amorphous Ga-Zn oxide (Ga:Zn = 1:2), O atom (bonded to 4 Zn; 3.96 Å from the defect) at interstitial H (charge -1; as a hydroxyl; nearest metals Zn at 2.5 Å, Zn at 2.7 Å, Zn at 2.8 Å, Ga at 2.9 Å and Ga at 3.0 Å) / r²SCAN (remark: not checked against measurements; a learned potential made the glass; it may ionize in a larger cell; metals trap two of the electrons, and in HSE06 such forms are almost never as stable as charge +1; without the cell's charged background, about 0.2 eV higher per unit of positive charge; with the core hole its sign may differ) / initial-state O 1s binding-energy shift (relative to its element's mean in the defect-free film) -0.06 eV / initial-state O 1s binding-energy shift (relative to the same atom without the defect) 0.00 eV
indium zinc oxide (amorphous, 1 In per 3 Zn), O atom (bonded to 2 In and 2 Zn; to 3 In and 1 Zn without the defect; 2.83 Å from the defect) at an O vacancy (charge +2; the missing O was bonded to 2 In and 2 Zn; nearest metals In at 1.6 Å, Zn at 2.8 Å, In at 2.8 Å, Zn at 3.2 Å and Zn at 3.2 Å) / r²SCAN (remark: not checked against measurements; a learned potential made the glass; includes a lasting rearrangement of the glass; without the cell's charged background, about 0.2 eV higher per unit of positive charge; with the core hole its sign may differ) / initial-state O 1s binding-energy shift (relative to its element's mean in the defect-free film) 0.13 eV / initial-state O 1s binding-energy shift (relative to the same atom without the defect) 0.17 eV
amorphous indium gallium zinc oxide with an atomic ratio of In:Ga:Zn = 3:1:1, O atom (bonded to 3 In and 1 Ga; to 2 In and 1 Ga without the defect; 2.28 Å from the defect) at interstitial H (charge -1; as H on metal; nearest metals In at 1.8 Å, Ga at 1.9 Å, In at 2.8 Å, In at 3.0 Å and In at 3.2 Å) / r²SCAN (remark: not checked against measurements; a learned potential made the glass; usually not the lowest form at this charge; without the cell's charged background, about 0.2 eV higher per unit of positive charge; with the core hole its sign may differ) / initial-state O 1s binding-energy shift (relative to its element's mean in the defect-free film) 0.03 eV / initial-state O 1s binding-energy shift (relative to the same atom without the defect) -0.24 eV
amorphous InGaZnO4 (cooled at 270 K/ps), O atom (bonded to 4 In; 3.60 Å from the defect) at interstitial H (charge +1; as a hydroxyl; nearest metals Zn at 2.4 Å, In at 2.6 Å, Ga at 2.6 Å, In at 2.8 Å and In at 2.9 Å) / r²SCAN (remark: not checked against measurements; a learned potential made the glass; without the cell's charged background, about 0.2 eV higher per unit of positive charge; with the core hole its sign may differ) / initial-state O 1s binding-energy shift (relative to its element's mean in the defect-free film) -0.40 eV / initial-state O 1s binding-energy shift (relative to the same atom without the defect) 0.18 eV
amorphous indium gallium zinc oxide with an atomic ratio of In:Ga:Zn = 1:3:2, O atom (bonded to 2 Ga and 1 Zn; 3.53 Å from the defect) at interstitial H (charge +1; as a hydroxyl; nearest metals Ga at 2.4 Å, In at 2.7 Å, In at 2.7 Å, Ga at 3.0 Å and Zn at 3.3 Å) / r²SCAN (remark: not checked against measurements; a learned potential made the glass; without the cell's charged background, about 0.2 eV higher per unit of positive charge; with the core hole its sign may differ) / initial-state O 1s binding-energy shift (relative to its element's mean in the defect-free film) 0.11 eV / initial-state O 1s binding-energy shift (relative to the same atom without the defect) 0.06 eV
amorphous Ga-Zn oxide (Ga:Zn = 5:1), O atom (bonded to 2 Ga and 2 Zn; 3.67 Å from the defect) at an O vacancy (charge 0; the missing O was bonded to 2 Ga and 2 Zn; nearest metals Ga at 1.5 Å, Ga at 1.7 Å, Zn at 2.5 Å, Zn at 2.6 Å and Ga at 3.3 Å) / r²SCAN (remark: not checked against measurements; a learned potential made the glass; with the core hole its sign may differ) / initial-state O 1s binding-energy shift (relative to its element's mean in the defect-free film) 0.26 eV / initial-state O 1s binding-energy shift (relative to the same atom without the defect) -0.12 eV
amorphous indium gallium zinc oxide with an atomic ratio of In:Ga:Zn = 2:1:1, O atom (bonded to 2 In and 2 Zn; 2.80 Å from the defect) at interstitial H (charge +1; as a hydroxyl; nearest metals Zn at 2.3 Å, Ga at 2.4 Å, Zn at 2.9 Å, Zn at 3.0 Å and In at 3.0 Å) / r²SCAN (remark: not checked against measurements; a learned potential made the glass; the structure isn't a minimum in HSE06; without the cell's charged background, about 0.2 eV higher per unit of positive charge; with the core hole its sign may differ) / initial-state O 1s binding-energy shift (relative to its element's mean in the defect-free film) 0.28 eV / initial-state O 1s binding-energy shift (relative to the same atom without the defect) 0.49 eV
amorphous indium gallium zinc oxide with an atomic ratio of In:Ga:Zn = 5:1:6, O atom (bonded to 2 In and 2 Zn; to 3 In and 1 Zn without the defect; 2.99 Å from the defect) at an O vacancy holding two H (charge +2; as one H on metal and a hydroxyl; the missing O was bonded to 1 In and 3 Zn; nearest metals Zn at 1.8 Å, In at 2.0 Å, Zn at 2.4 Å, Zn at 2.4 Å and In at 3.6 Å) / r²SCAN (remark: not checked against measurements; a learned potential made the glass; includes a lasting rearrangement of the glass; without the cell's charged background, about 0.2 eV higher per unit of positive charge; with the core hole its sign may differ) / initial-state O 1s binding-energy shift (relative to its element's mean in the defect-free film) 0.01 eV / initial-state O 1s binding-energy shift (relative to the same atom without the defect) 0.46 eV